DFT results

BiSbSe<sub>2</sub>Te in No. 160, +2.4% biaxial strain in the (0001) plane by PBE+D3(BJ) → strain perpendicular to the (0001) plane -2.708 %
CdHgBr<sub>4</sub>, freestanding sheet by WC → electron affinity (EA) 4.5 eV